First-principles data

| Crystal | Space group | Case | Functional | Remark | Result |
|---|---|---|---|---|---|
| a-InGaO (In:Ga = 3:1) | - | O atom (bonded to 4 In; 3.75 Å from the defect) at an O vacancy (charge +2; the missing O was bonded to 4 In; nearest metals In at 2.2 Å, In at 2.4 Å, In at 2.7 Å, In at 2.7 Å and In at 3.3 Å) | r2SCAN meta-GGA | such values missed their lab check; a learned potential made the glass; includes a lasting rearrangement of the glass | oxygen-17 quadrupolar coupling C_Q -2.62 MHz; quadrupolar asymmetry parameter η_Q 0.34 |
| TiZrPb2O6 | #160 | lithium atom occupying a zirconium lattice site | HSE06 hybrid DFT | a further charge may be stable | lowest stable charge state -3 e |
| baddeleyite-type HfO2 | - | lanthanum atom occupying a hafnium lattice site complexed with a nitrogen atom occupying an oxygen lattice site, charge -1, spin 1/2, on the O site with 4 Hf at a mean 2.20 Å, about C1 symmetry, nucleus: Hf with 6 O at 2.05 to 2.24 Å and 1 N at 2.24 Å, 2.24 Å from the atom with the most spin | r2SCAN on HSE06 geometries | this charge is never the stable one | site spin magnetisation (Voronoi-cell integration) -0.006 electrons |
| near-interface H interstitial in Al2O3/Si(001) | - | 1.0 Å into amorphous Al2O3 from interface 2 (lower Si(001)/Al2O3 interface), bonded to 1 O at charge +1 and to 1 Si at charge -1 | TASK | one site in one model; its depth differs with its charge; the same calculation in HSE06 missed its lab check | +1/-1 CTL with respect to the VBM of Si 0.67 eV |
| amorphous In2O3 | - | reaction In-O + NH3 → In-NH2 + H-O of one molecule with one In-O bond, at one 2.24 Å bond picked as typical, with the attacked In bonded to 6 O, and the leaving O to 4 In at angles of 99°, 100° and 103° to the bond, at the transition state | r2SCAN+rVV10 | a learned potential made the glass; other bonds change too; the attacked bond doesn't fully break | In–O distance (attacked atom to leaving atom) 2.59 Å; In(attacked)–N(molecule) distance 2.59 Å; distance of the transferred hydrogen atom from the molecule's nitrogen atom 1.45 Å; separation between the departing oxygen and the hydrogen being transferred 1.05 Å |
| MgO | #225 | boron atom occupying a magnesium lattice site complexed with a scandium atom occupying a magnesium lattice site, charge +1, spin 1/2, about Cs symmetry, nucleus: Sc with 6 O at 2.04 to 2.19 Å, part of the defect, 3.45 Å from the atom with the most spin | HSE06 hybrid DFT | not checked against measurements; the sign means little, as η is near 1 | C_Q(⁴⁵Sc) 11.0 MHz; electric field gradient asymmetry parameter 0.96 |
| Zn replacing Al near the interface of an amorphous Al2O3 layer on amorphous InGaZnO4 | - | 0.4 Å deep in the a-Al2O3 layer measured from interface 2, bonded to 4 O | HISS | one site in one model; shallow levels aren't counted | thermodynamically stable charge state with E_F at the valence band maximum of amorphous InGaZnO4 1 e; stable charge state at the CBM of amorphous InGaZnO4 -1 e |
| BN | #216 | carbon atom occupying a nitrogen lattice site complexed with a magnesium atom occupying a boron lattice site, charge -1, C3v symmetry, atom: the defect's C, with 3 B and 1 Mg as neighbours | r2SCAN meta-GGA | - | Einstein frequency along the stiffest axis (all other atoms fixed) 1005 1/cm; Einstein wavenumber along the intermediate principal axis (all other atoms fixed) 992 1/cm; lowest vibrational wavenumber from the single-atom partial Hessian (all other atoms frozen) 942 1/cm |
| gas-phase reaction Rh(CH3O)Cl2 + CH3OH → Rh(CH3O)2Cl + HCl | - | - | CCSD(T)//ωB97X-D3(BJ) | the same calculation in ωB97M-V missed its lab check on transition metals' reaction enthalpies | H(products) − H(reactants) at 298 K 22.1 kJ mol⁻¹ |
| product complex of the gas-phase abstraction Ir(Me-amd)(CO)2 + O → Ir(CH3NC(CH2)NCH3)(CO)2 + OH | - | triplet; Me-amd: N,N'-dimethylacetamidinate | PW6B95-D3(BJ)//ωB97X-D3(BJ) | not checked against measurements | enthalpy relative to the separated reactants at 298 K -133.3 kJ mol⁻¹ |
| free-standing Hf0.5Zr0.5O2 slab (parent phase: polar orthorhombic Pca21, orientation: (100), cation layers: 6) | - | polar along c, Hf and Zr alternating plane by plane, 1×2 supercell, clean, 1 Mg replacing Hf and 1 missing O per 51 Å² cell, dopants placed in the surface cation layer of the face that had the lower vacuum level prior to doping | PBEsol on r2SCAN+rVV10 geometries | not checked against measurements | Mg solution energy with rocksalt MgO as source and monoclinic HfO2 as sink 0.082 eV per Mg; Δ(ΔE_vac) on doping (higher minus lower vacuum-level face of the undoped film) 0.10 eV |
| low quartz (SiO2) | - | germanium atom occupying a silicon lattice site complexed with a sulfur atom occupying an oxygen lattice site, +1 charge state, S = 1/2, symmetry close to C1 | r2SCAN on HSE06 geometries | - | N↑ − N↓ summed over all Ge atoms -0.01 electrons; N↑ − N↓ summed over all O atoms 0.23 electrons; N↑ − N↓ summed over all S atoms 0.78 electrons; N↑ − N↓ summed over all Si atoms -0.01 electrons |
| the reaction SiClI3* → SiClI2* + I* on Si-terminated HfSi(210) (axes b < c < a) | - | - | RPBE//rev-vdW-DF2 | an adsorbate has partly split; a pose with a barely broken bond is lower; it probably has a faster way to split; the top lies below the separated reactants or products | transition-state energy relative to the adsorbed reactant -0.03 eV |
| the reaction Ru(C6H6)(tmm)* → Ru(cyclo[CCHCHCHCHCH])(tmm)* + H* on Ru(0001) precovered with 7.5 CO per nm² | - | 1.59 nm² cell, tmm: trimethylenemethane | harmonic transition-state theory on r2SCAN+rVV10//rev-vdW-DF2 | the same calculation in rev-vdW-DF2 missed its lab check on clean surfaces' barriers; may be too fast, as any rise to the separated fragments isn't counted | log10(k_f/s⁻¹) at 200 °C 4.8; log10(k_f/s⁻¹) at 300 °C 6.3; log10(k_f/s⁻¹) at 400 °C 7.3 |
| Sn(NMe2)4 adsorbed on hydroxylated wurtzite ZnO(10-10), with 3.0 terminal OH, 3.0 bridging OH and 3.0 H2O per nm² | - | coverage 0.75 per nm², reacted: SnC8H25N4 (with H from the surface, on O) | r2SCAN+rVV10 | not checked against measurements; other products may be lower | reactive adsorption energy from the gas (negative if exothermic) -1.64 eV |
| O vacancy in the interfacial region between Al2O3 and the In-terminated InAs(001) substrate | - | 0.4 Å into the amorphous Al2O3 from interface 1, the upper cation-terminated (001) face of InAs against Al2O3 | r2SCAN meta-GGA | one site in one model; one charge is only metastable; the same calculation in HSE06 missed its lab check | +1/0 trap level above the InAs valence band edge 0.37 eV |
| ZrN | Fm-3m | under a constant hydrostatic tension of 2 GPa, in tension along [111], other stresses relaxed, stress and strain counted from the hydrostatic state | RPBE | - | true tensile stress σ at ε = 1% 2.94 GPa; true tensile stress σ at ε = 2.5% 7.35 GPa; true tensile stress σ at ε = 5% 14.5 GPa; true tensile stress σ at ε = 7.5% 21.7 GPa; true tensile stress σ at ε = 10% 28.7 GPa; true tensile stress σ at ε = 12.5% 35.4 GPa |
| Ti2CN | #141 | O bound to the C vacancy, O coordinated to 6 Ti, one N atom shifted from its own site onto the C sublattice | r2SCAN meta-GGA | - | nearest O–Ti separation 2.21 Å; O–vacancy distance (vacancy on the nearest ideal N site) 0.02 Å |
| Ni5Al3 | Cmmm | randomly placed Al vacancies, 6.2 per 100 lattice sites, or 17% of the Al sites, begun with parallel moments | r2SCAN on PBEsol geometries | this functional tends to overestimate metals' moments | N(E_F) 0.38 states/(eV atom) |
| beta-Ga2O3 | C2/m | Hf on Ga's site next to a vacancy of Ga, on the Ga site with 4 O neighbours at a mean 1.84 Å and the Ga site with 4 O neighbours at a mean 1.84 Å, net spin 1 μB at charge -1 and 0 μB at charge -2, in a metastable form at charge -1 | HISS | it has rearranged away from the named sites; one charge is never the lowest (negative U) | generalized coordinate change ΔQ, charge states -1/-2 2.76 amu^½ Å; maximum atomic displacement between charge states -1 and -2 0.15 Å |
| Si–O bond-breaking reaction of the SiO2 model cluster Si(OSiH3)(OH)F-OSiH3 with HF and H3PO4 in water | - | with 3 extra water molecules treated explicitly, 1 mol L⁻¹ preassembled etchant, via an associative pathway | LC-ωPBE-D3(BJ)/SMD//B3LYP-D4 | this method missed its lab check | free energy of the pre-reaction complex with respect to the isolated reactants at 25 °C 26.1 kJ mol⁻¹; Gibbs free energy of the first transition state (Si-F bond formation and H transfer) relative to the separated reactants at 25 °C 40.1 kJ mol⁻¹; ΔG of TS2 vs. separated reactants (H transfer, 25 °C) 34.9 kJ mol⁻¹; relative Gibbs energy of the adduct INT2 (25 °C, separated reactants as zero) 30.2 kJ mol⁻¹; Gibbs free energy change from the isolated reactants to transition state 3 (silicon–oxygen bond scission) at 25 °C 39.4 kJ mol⁻¹; free energy of the product complex with respect to the isolated reactants at 25 °C 20.4 kJ mol⁻¹ |
| a-InZnO (In:Zn = 1:5) | - | O atom (bonded to 1 In and 3 Zn; 3.36 Å from the defect) at an O vacancy (charge 0; the missing O was bonded to 2 In and 2 Zn; nearest metals In at 1.5 Å, Zn at 2.0 Å, In at 2.5 Å, Zn at 2.5 Å and Zn at 3.3 Å) | HSE06 on r2SCAN geometries | such values missed their lab check; a learned potential made the glass; includes a lasting rearrangement of the glass | oxygen-17 quadrupolar coupling C_Q -1.84 MHz |
| CH3NH adsorbate on a Mo/Si-terminated (110) slab of tetragonal MoSi2 | - | - | RPBE//rev-vdW-DF2 | the same calculation in rev-vdW-DF2 missed its lab check | formation energy referenced to gas-phase CH4, NH3 and H2 0.87 eV |
| β-Si3N4 (10-10) facet functionalized with NH2 at 4.5/nm² and NH at 4.5/nm² | - | surface N atom (bonded to 3 H and Si; donating an H bond to F, donating an H bond to N; level with the adsorbate-free surface's top heavy atom) beside intact adsorbed WF6, θ = 0.76 nm⁻² | r2SCAN on r2SCAN+rVV10 geometries | a bond of the surface opens | ground-state q_Bader(N) -1.56 e; Bader charge of N with the core hole (hole charge included) -1.48 e |
| amorphous In-Ga-Zn oxide (In:Ga:Zn = 2:3:1) | - | O atom (bonded to 2 Ga and 1 Zn; 3.51 Å from the defect) at an O vacancy (charge +2; the missing O was bonded to 1 In, 1 Ga and 1 Zn; nearest metals Zn at 1.7 Å, Ga at 1.9 Å, In at 2.3 Å, Ga at 3.5 Å and Ga at 3.8 Å) | LAK on r2SCAN geometries | such values missed their lab check; a learned potential made the glass | oxygen-17 quadrupolar coupling C_Q 5.79 MHz |
| an O vacancy near the interface of amorphous SiO2 on amorphous InGaZnO4 (model 2) | - | 3.2 Å into the amorphous InGaZnO4 from interface 1 | TASK | one site in one model; the glass itself may hold the carrier; the defect moves or rebonds away from this site; a lower state of another sort isn't counted; an unsure charge correction; a lower structure may be missing; the same calculation in HSE06 missed its lab check | (+2/0) charge transition level above the a-InGaZnO4 VBM 2.14 eV |
| a-InZnO (In:Zn = 1:1) | - | O atom (bonded to 2 In and 2 Zn; 3.59 Å from the defect) at interstitial H (charge +1; as a hydroxyl; nearest metals Zn at 2.5 Å, In at 2.6 Å, In at 2.6 Å, In at 2.7 Å and In at 3.1 Å) | r2SCAN meta-GGA | not checked against measurements; a learned potential made the glass; includes a lasting rearrangement of the glass; without the cell's charged background, about 0.2 eV higher per unit of positive charge; with the core hole its sign may differ | initial-state O 1s core-level shift (CLS) from the mean O binding energy in the defect-free film -0.09 eV; initial-state oxygen 1s core-electron binding energy minus that of the same atom without the defect 0.46 eV |
| SiO2 on Si0.5Ge0.5(001) pseudomorphic to Si | - | O atom (bonded to 2 Si at 1.64 to 1.65 Å with an angle of 134°; 2.5 Å from the defect's centre; 2.1 Å into the amorphous SiO2 from the interface) at an O vacancy (charge 0; 0.7 Å into the amorphous SiO2 from the interface) in a stack | HSE06 ΔSCF | atoms' shifts narrowly missed their lab check; one small model of the interface; the alloy is an ordered stand-in | O 1s BE shift (reference: mean peak position inside the amorphous SiO2, defect absent) -0.52 eV |
| wurtzite GaN | #186 | phosphorus atom occupying a nitrogen lattice site complexed with a native gallium interstitial, total magnetic moment 0 μB for q = +3 and 1 μB for q = +2, metastable configuration at q = +2 | DD-r2SCAN | one charge is never the lowest (negative U); such values missed their lab check | photoluminescence linewidth at 0 K for recombination of a conduction-band electron with the defect in charge state +3 0.37 eV; emission linewidth at 0 K for hole capture by the +2 charge state 0.43 eV |
| reaction N2* → 2 N* on Si-terminated tetragonal WSi2(112) precovered with 14.5 Si per nm² | - | simulation cell of 1.24 nm² in the surface plane | r2SCAN+rVV10//rev-vdW-DF2 | the same calculation in rev-vdW-DF2 missed its lab check on clean surfaces' barriers; the barrier may be far too high, as the path may not begin at the reactant's lowest pose; the search may have missed a lower arrangement of the layer | reverse activation energy relative to the separately adsorbed products 4.36 eV; apparent activation barrier, referenced to the gas-phase reactant 0.45 eV; transition-state energy relative to that on the clean surface, both referenced to the gas phase -0.44 eV |
| H-passivated Si0.75Ge0.25(001)-2×1, except at the reaction site | - | reaction Ge2H6(g) → GeH3* + GeH3* (dissociative adsorption) at the two atoms of one dimer (bare Si and bare Si), 2.41 nm² slab cell | RPBE//r2SCAN+rVV10 | not checked against measurements; one random arrangement of the alloy | ΔE_ads before reaction (negative if bound) 0.23 eV; ΔE_rxn from the separated reactants to the product, at the most favourable site found -1.86 eV |
| reaction [Cd(H2PO4)(H2O)5]⁺ + H2PO4⁻ ⇌ [Cd(H2PO4)2(H2O)4] + H2O in water | - | ligand, in any protonation state: phosphate | r2SCAN-D4/SMD//B3LYP-D4 with no outer waters | the same calculation in ωB97M-V/SMD missed its lab check; the method's mean absolute error on like measurements is 10.1 log units | log K for binding at 25 °C 8.2 |